First-principles data

Compound, Space group, System, Theory, Remark, E_f [eV atom⁻¹]
In3Ga2Te5 (indium gallium telluride), "C2/m, no. 12", -, PET-MAD-S 1.6 (machine-learned potential), -, -0.33
Cs2ZnSi (cesium zinc silicide), "Cmcm, no. 63", -, r2SCAN+SOC, doubtful: it includes the strain energy of another functional's geometry, -0.09
intermetallic TiNbAl, "P6_3/mmc, no. 194", -, r2SCAN+rVV10, doubtful: it includes the strain energy of another functional's geometry, -0.38
intermetallic ZrPt4Hg4, "I4/mmm, no. 139", -, MACE-MPA-0 (machine-learned potential), -, -0.08
intermetallic CaAuAl2, "Cmcm, no. 63", -, HSE, doubtful: it includes the strain energy of another functional's geometry, -0.59
Pt2TiHfSe6Te2, "P1, no. 1", -, optB88-vdW, doubtful: it includes the strain energy of another functional's geometry, -0.70
As2OS2, "C2/m, no. 12", -, PBEsol+D3(BJ), doubtful: it includes the strain energy of another functional's geometry, -0.49
NbK2Cl2Br4, "C2/m, no. 12", -, GGA-PBEsol, -, -1.49
MgAl2Se4 (magnesium aluminum selenide), "R-3m, no. 166", "two-dimensional crystal, 1-layer", MACE-MPA-0+D3(BJ) (machine-learned potential), -, -0.94
HfZrMn3Ge4 (hafnium zirconium manganese germanide), "Fmm2, no. 42", -, MACE-MPA-0 (machine-learned potential), -, -0.38
PdPt2Te3Se3, "P31m, no. 157", -, r²SCAN, doubtful: it includes the strain energy of another functional's geometry, -0.39
intermetallic Zr8CuNiGa2, "P422, no. 89", -, MS-B86bl, -, -0.35